Computed values

We ran r2SCAN meta-GGA on a defect pair of interstitial H and substitutional Sr on the Hf site (H_i–Sr_Hf) in baddeleyite-type HfO2 (net magnetization 1 μB (q = 0), 0 μB (q = -1)) (remark: one charge is never the lowest (negative U); from an extrapolated curve; such values missed their lab check) and found that its energy released on relaxing charge state 0 from the equilibrium geometry of charge state -1 to its own is 0.91 eV and its S (q = 0, from the q = -1 geometry) is 30.